{"formula": "gas-phase dissociative electron attachment e⁻ + SiMe3(NCO) → SiMe2(NCO)⁻ + CH3", "xc": "CCSD(T)//ωB97X-D3(BJ)", "remark": "not checked against measurements", "thermochemical threshold E_th(0 K) [eV]": 2.39}
{"formula": "electron-induced dipolar dissociation of gaseous Mo(O2CH)2 into Mo(O2CH)⁺ and O2CH⁻", "xc": "ωB97M-V//ωB97X-D3(BJ)", "remark": "not checked against measurements", "thermochemical threshold E_th(0 K) [eV]": 8.71}
{"formula": "gas-phase ion-pair formation e⁻ + HfI(NMe2)2 → HfI(NMe2)⁺ + NMe2⁻ + e⁻", "xc": "B2GP-PLYP-D3(BJ)//ωB97X-D3(BJ)", "remark": "not checked against measurements", "thermochemical threshold E_th(0 K) [eV]": 9.91}
{"formula": "the gas-phase dissociative ionization e⁻ + PtBr2(CO) → PtBr(CO)⁺ + Br + 2 e⁻", "xc": "PBE0-D3(BJ)//ωB97X-D3(BJ)", "remark": "not checked against measurements", "thermochemical threshold E_th(0 K) [eV]": 11.84}
{"formula": "gas-phase dissociative ionization e⁻ + SnCl4(thf) → SnCl4⁺ + THF + 2 e⁻", "case": "thf: tetrahydrofuran", "xc": "B2GP-PLYP-D3(BJ)//ωB97X-D3(BJ)", "remark": "not checked against measurements", "thermochemical threshold E_th(0 K) [eV]": 11.85}
{"formula": "gas-phase ion-pair dissociation e⁻ + ScI2(OH) → ScI(OH)⁺ + I⁻ + e⁻", "xc": "PBE0-D3(BJ)//ωB97X-D3(BJ)", "remark": "not checked against measurements", "thermochemical threshold E_th(0 K) [eV]": 7.26}
{"formula": "gas-phase ion-pair formation e⁻ + MoCl3(OEt) → MoCl3⁻ + OEt⁺ (rearranged) + e⁻", "xc": "PBE0-D3(BJ)//ωB97X-D3(BJ)", "remark": "not checked against measurements", "thermochemical threshold E_th(0 K) [eV]": 7.20}
{"formula": "gas-phase dissociative ionization e⁻ + V(NMe2)2 → V(NMe2) + NMe2⁺ + 2 e⁻", "xc": "B2GP-PLYP-D3(BJ)//ωB97X-D3(BJ)", "remark": "not checked against measurements; a ground state's spin is unsure; the ion is taken intact, though it has a lower isomer", "thermochemical threshold E_th(0 K) [eV]": 12.09}